Task: estimate the LAK + defect scattering theory result for an added Mo atom in monoclinic Mo₃Al₈ (C2/m) (having taken the site of one Al, which it pushed off, cell with β = 101°) (remark: not checked against measurements; only the initial slope, as a whole at.% may add far less; may not be converged with the cell's size; less reliable, as a host atom has left its site).
Answer: Tr(Δρ_0)/(3c) (c → 0) 11800 μΩ cm per at.%